Q: What does r2SCAN+rVV10+SOC give for MgHg3S4 [C2/m] (remark: doubtful)?
A: The electron effective mass m* is 0.45 m_0.

Task: estimate the r2SCAN+D4 result for Rb5H4Cl [Immm].
Answer: electron effective mass m* 0.60 m_0